Computed values

Compound & Symmetry & Case & Theory & Remark & Surface energy [J/m2] \\
\hline
Nb₅AlSn₂ (101) & #140 & 4.6 Å thin film & DFT-r2SCAN & - & 1.79 \\
InAl₃As₂Sb₂ (112̄0) & #160 & 8.5 Å thin film & DFT-PBEsol & - & 0.59 \\
stannite-type CuZn₂InS₄ (100) & - & 5.4 Å thin film & r²SCAN+D3(BJ)-ATM+SOC & doubtful: it includes the strain energy of another functional's geometry & 1.47 \\
Sr₂Ti₂AsSbOF₂ (100) & #107 & 8.1 Å thin film & DFT-r2SCAN & - & 1.02 \\
Co₂PdNi (112̄0) & #187 & 6.4 Å thin film & DFT-PBEsol & - & 2.34 \\
LaTlSSe (112̄0) & #160 & 10.7 Å thin film & r²SCAN+SOC & doubtful: it includes the strain energy of another functional's geometry & 0.62 \\
Sc₃RhCo₂Ge₃ (010) & #38 & 16.6 Å thin film & DFT-r2SCAN & - & 2.14 \\
TiVMo₂N₄ (112̄0) & #156 & 5.6 Å thin film & r²SCAN+SOC & doubtful: it includes the strain energy of another functional's geometry & 2.53 \\
NbVMo₃ (110) & #63 & 8.5 Å thin film & DFT-r2SCAN & - & 3.05 \\
MgScAu₂ (101̄0) & #194 & 11.8 Å thin film & PET-OMAD-S (machine-learned potential) & - & 1.57 \\
Ba₅Ga (110) & #123 & 11.7 Å thin film & DFT-PBEsol & - & 0.39 \\
VCoAs (001) & #62 & 3.4 Å thin film & DFT-PBEsol & - & 1.98 \\